DFT results

DFT-HSE06 gives InAl2NP2 (space group Imm2, #44) (+3% biaxial strain parallel to (001), zero out-of-plane strain) a calculated bandgap energy of 1.6 eV.
DFT-HSE06 gives Ag2ScGaSSe3 (space group P1) a calculated smallest valence-to-conduction band gap at the same k-point of 2.619 eV.
r2SCAN+rVV10 predicts that InScGe2O7 (space group C2, #5) has a calculated smallest valence-to-conduction band gap at the same k-point of 3.642 eV.
EAM (force field) predicts that Zr2WTa3 (space group R-3m, #166) (remark: doubtful: it relaxed to a cell whose proportions differ from the given one's by over 8%) has a C44 of 48.75 GPa, a Hill-averaged Poisson ratio of 0.336, a longitudinal sound speed in the polycrystalline material of 4.298 km/s, a transverse wave speed cT in a polycrystalline solid of 2.138 km/s and a Debye temperature (elastic) of 263.9 K.
r2SCAN+SOC predicts that Ti3Cu4Ga2 (space group P-62m, #189) has a density of electronic states g(E) within roughly 0.2 eV on either side of the Fermi level of 0.579 states/eV per atom.
DFT-PBEsol predicts that CuAu2AsS4 (space group I-42m, #121) (fixed CuAu2AsSe4 cell) has a calculated bandgap energy of 0.0 eV.
SevenNet-l3i5 (machine-learned potential) predicts that MgAl2HfO6 (space group R3) has a V/N of 10 A^3/atom.
BLYP predicts that Ga3PO7 (space group R3m, #160) has an average ε∞ of 3.320, a static refractive index n(0) averaged over directions of 1.822 and a ne − no of 0.016.